{"formula": "TiSi", "sg": "Cmmm, #65", "case": "(100) surface, 5.4 Å thick film", "xc": "r²SCAN", "surface energy per unit area [J m⁻²]": 1.7}
{"formula": "ScInO3", "sg": "C2/m", "case": "(100) surface, 11.5 Å film", "xc": "DFT-LDA", "remark": "doubtful: it includes the strain energy of another functional's geometry", "surface energy per unit area [J m⁻²]": 1.3}
{"formula": "rock-salt RbF", "case": "(001) surface, 23.0 Å thick film", "xc": "GGA-PBE", "surface energy per unit area [J m⁻²]": 0.1}
{"formula": "alpha-quartz GeO2", "case": "(0001) surface, 5.8 Å thick film", "xc": "DFT-LDA", "remark": "doubtful: it includes the strain energy of another functional's geometry", "surface energy per unit area [J m⁻²]": 1.9}
{"formula": "NiZrP2", "sg": "P4/nmm, #129", "case": "(100) surface, 5.4 Å thick film", "xc": "GGA-PBE", "surface energy per unit area [J m⁻²]": 1.6}
{"formula": "WCu5", "sg": "P6322, #182", "case": "(10-10) surface, 3.9 Å thick film", "xc": "PET-OMat-S (machine-learned potential)", "surface energy per unit area [J m⁻²]": 1.8}
{"formula": "CdZrCSe", "sg": "P3m1, #156", "case": "(11-20) surface, 8.0 Å thick film", "xc": "GGA-PBE", "surface energy per unit area [J m⁻²]": -0.2}
{"formula": "CeNi2SiGe", "sg": "I4mm, #107", "case": "(100) surface, 4.1 Å thick film", "xc": "PET-OMat-S (machine-learned potential)", "surface energy per unit area [J m⁻²]": 1.3}
{"formula": "Hg4ZnTe5", "sg": "Imm2, #44", "case": "(100) surface, 6.7 Å thick film", "xc": "DFT-LDA", "surface energy per unit area [J m⁻²]": 0.3}
{"formula": "B20 MnSi", "case": "(001) surface, 4.5 Å thick film", "xc": "GGA-PBEsol", "surface energy per unit area [J m⁻²]": 2.4}
{"formula": "CoCu2", "sg": "I4/mmm, #139", "case": "(110) surface, 5.2 Å thick film", "xc": "MACE-MPA-0 (machine-learned potential)", "surface energy per unit area [J m⁻²]": 1.7}
{"formula": "CuPt-ordered GaInAs2", "sg": "R3m, #160", "case": "(11-20) surface, 4.2 Å thick film", "xc": "r2SCAN+D3(BJ)", "remark": "doubtful: it includes the strain energy of another functional's geometry", "surface energy per unit area [J m⁻²]": 0.6}
{"formula": "LiMoC2", "sg": "R-3m", "case": "(11-20) surface, 6.1 Å film", "xc": "GGA-PBEsol", "surface energy per unit area [J m⁻²]": 1.2}
{"formula": "KSn2AsBr2", "sg": "P-6m2, #187", "case": "(11-20) surface, 6.3 Å thick film", "xc": "GGA-PBEsol", "surface energy per unit area [J m⁻²]": 0.3}
{"formula": "ZnS", "sg": "P42/mnm, #136", "case": "(001) surface, 15.2 Å thick film", "xc": "GGA-PBEsol", "surface energy per unit area [J m⁻²]": 0.5}
{"formula": "fluorite-type CoSi2", "case": "(111) surface, 6.2 Å thick film", "xc": "DFT-LDA", "remark": "doubtful: it includes the strain energy of another functional's geometry", "surface energy per unit area [J m⁻²]": 1.8}
{"formula": "KI", "sg": "Pm-3m", "case": "(110) surface, 12.3 Å film", "xc": "PBEsol+D3", "remark": "doubtful: it includes the strain energy of another functional's geometry", "surface energy per unit area [J m⁻²]": 0.3, "experimental value": "KI (Fm-3m): surface energy 0.139 J/m² ((001) face, extrapolated to 0 K, cleavage or contact angle)"}
{"formula": "wurtzite MgTe", "case": "(10-10) surface, 16.0 Å thick film", "xc": "DFT-LDA", "remark": "doubtful: it includes the strain energy of another functional's geometry", "surface energy per unit area [J m⁻²]": 0.4}
{"formula": "MnFe2Ni3", "sg": "P2/m, #10", "case": "(001) surface, 18.2 Å thick film", "xc": "GGA-PBEsol", "surface energy per unit area [J m⁻²]": 2.5}
{"formula": "Zn5S2Te3", "sg": "R3m, #160", "case": "(11-20) surface, 8.2 Å thick film", "xc": "r²SCAN", "surface energy per unit area [J m⁻²]": 0.2}
{"formula": "beta-Si3N4", "sg": "P63/m", "case": "(0001) surface, 4.4 Å film", "xc": "GGA-PBEsol", "remark": "doubtful: it includes the strain energy of another functional's geometry", "surface energy per unit area [J m⁻²]": 3.0, "experimental value": "Si3N4 (phase not stated): mean surface energy 1.8 J/m² (clean powder surface)"}
{"formula": "TiAl", "sg": "P-6m2, #187", "case": "(11-20) surface, 7.1 Å thick film", "xc": "GGA-PBEsol", "surface energy per unit area [J m⁻²]": 1.7}
{"formula": "CrMnTe2", "sg": "P-3m1, #164", "case": "(11-20) surface, 6.3 Å thick film", "xc": "PET-OMat-S (machine-learned potential)", "surface energy per unit area [J m⁻²]": 0.5}
{"formula": "CoNiAl2", "sg": "P21, #4", "case": "(001) surface, 13.7 Å thick film", "xc": "r²SCAN", "remark": "doubtful: it includes the strain energy of another functional's geometry", "surface energy per unit area [J m⁻²]": 2.7}
{"formula": "RuIrCo3", "sg": "I4mm", "case": "(110) surface, 7.4 Å film", "xc": "GGA-PBE", "remark": "doubtful: it includes the strain energy of another functional's geometry", "surface energy per unit area [J m⁻²]": 2.8}
{"formula": "PtPd2", "sg": "I4/mmm, #139", "case": "(001) surface, 5.9 Å thick film", "xc": "PW91", "remark": "doubtful: it includes the strain energy of another functional's geometry", "surface energy per unit area [J m⁻²]": 1.6}
{"formula": "OsRuAs4", "sg": "P2/m, #10", "case": "(110) surface, 8.0 Å thick film", "xc": "GGA-PBEsol", "remark": "doubtful: it includes the strain energy of another functional's geometry", "surface energy per unit area [J m⁻²]": 1.5}
{"formula": "Ce2NAs", "sg": "R-3m", "case": "(11-20) surface, 5.6 Å film", "xc": "GGA-PBEsol", "surface energy per unit area [J m⁻²]": 1.3}
{"formula": "VN", "sg": "P63mc", "case": "(11-20) surface, 7.4 Å film", "xc": "GGA-PBE", "remark": "doubtful: it includes the strain energy of another functional's geometry", "surface energy per unit area [J m⁻²]": 1.5}
{"formula": "Al2Cu", "sg": "P-3m1, #164", "case": "(11-20) surface, 5.7 Å thick film", "xc": "GGA-PBEsol", "surface energy per unit area [J m⁻²]": 1.2}
{"formula": "InGaPSb", "sg": "R3m, #160", "case": "(11-20) surface, 8.4 Å thick film", "xc": "RPBE", "remark": "doubtful: it includes the strain energy of another functional's geometry", "surface energy per unit area [J m⁻²]": 0.1}
{"formula": "FeSi-type RuGe", "case": "(001) surface, 4.8 Å thick film", "xc": "DFT-LDA", "remark": "doubtful: it includes the strain energy of another functional's geometry", "surface energy per unit area [J m⁻²]": 1.6}